{"formula": "H₂O* → OH* + H* on Rh(111) at a MeCp precoverage of 1.9 nm⁻²", "case": "lateral cell area: 1.57 nm²", "xc": "rev-vdW-DF2", "remark": "this method missed its lab check on clean surfaces' barriers", "activation energy from the adsorbed reactant [eV]": 0.75, "Ea,rev (from separately adsorbed products) [eV]": 0.84, "transition-state energy referenced to the vapor-phase reactant [eV]": 0.33}
{"formula": "decomposition of adsorbed CHCHCCCHCHC to adsorbed CCHCHCC and adsorbed C₂H₂ on the Ir(100) surface", "xc": "rev-vdW-DF2", "remark": "this method missed its lab check", "activation energy from the adsorbed reactant [eV]": 1.35}
{"formula": "reaction MoH2Cp2* → MoHCp2* + H* on Mo(110) precovered with 4.6 H per nm²", "case": "lateral cell area: 1.75 nm²", "xc": "optB88-vdW//rev-vdW-DF2", "remark": "the same calculation in rev-vdW-DF2 missed its lab check on clean surfaces' barriers; an adsorbate's ring lies on the surface, and has nearly left its metal", "activation energy from the adsorbed reactant [eV]": 0.11}
{"formula": "the reaction Ru(CH2CHCH2)2(cod)* → Ru(cyclo[CCH2CH2CHCHCH2CH2CH])(CH2CHCH2)2* + H* on Ru(0001) precovered with 7.5 NH per nm²", "case": "1.59 nm² cell, cod: 1,5-cyclooctadiene", "xc": "RPBE//rev-vdW-DF2", "remark": "the layer has a lower arrangement that the search missed; the reactant is unbound in this method, so this means little", "activation energy from the adsorbed reactant [eV]": 2.29}
{"formula": "the reaction CH3C* → CH2C* + H* on Al-terminated NiAl(100)", "xc": "rev-vdW-DF2", "remark": "this method missed its lab check", "activation energy from the adsorbed reactant [eV]": 1.30}
{"formula": "reaction Ti(N(CH3)2)2Cl2* → Ti(N(CH3)2)Cl2* + N(CH3)2* on Si-terminated C54-TiSi2(111) precovered with 13.9 H per nm²", "case": "lateral cell area: 1.36 nm²", "xc": "rev-vdW-DF2", "remark": "this method missed its lab check on clean surfaces' barriers; the surface itself rearranges; the layer rearranges into a higher form than its reference, and a lower one may exist; may include a further rebuilding of the surface; getting through the layer probably has a higher barrier", "activation energy from the adsorbed reactant [eV]": 0.31, "transition-state energy referenced to the vapor-phase reactant [eV]": -0.36}
{"formula": "reaction Co(tmeda)* → Co(CH3N(CH3)CH2CHN(CH3)CH3)* + H* on Co/Si-terminated CoSi2(110)", "case": "tmeda: tetramethylethylenediamine", "xc": "optB88-vdW//rev-vdW-DF2", "remark": "the same calculation in rev-vdW-DF2 missed its lab check", "activation energy from the adsorbed reactant [eV]": 0.84}
{"formula": "the reaction SiClI* → SiI* + Cl* on Ni/Si-terminated NiSi(010) (axes b < a < c)", "xc": "RPBE//rev-vdW-DF2", "activation energy from the adsorbed reactant [eV]": 0.61}